{"compound": "intermetallic CaNiIn4", "space_group": "Cmcm", "method": "DFT-PBEsol", "remark": "not checked against measurements", "total EPC strength λ": 0.294, "λ_tr along the a axis": 0.280, "λ_tr along the b axis": 0.301, "c-axis transport electron–phonon coupling constant": 0.300, "Allen-Dynes logarithmic average phonon frequency [meV]": 10.7}
{"compound": "α-WB", "space_group": "I41/amd", "method": "DFT-r2SCAN", "remark": "not checked against measurements", "total EPC strength λ": 0.465, "λ_tr along the a axis": 0.529, "c-axis transport electron–phonon coupling constant": 0.447, "Allen-Dynes logarithmic average phonon frequency [meV]": 24.6}
{"compound": "WNi4", "space_group": "I4/m", "method": "DFT-PBEsol", "remark": "not checked against measurements", "total EPC strength λ": 0.214, "λ_tr along the a axis": 0.256, "c-axis transport electron–phonon coupling constant": 0.264, "Allen-Dynes logarithmic average phonon frequency [meV]": 21.9}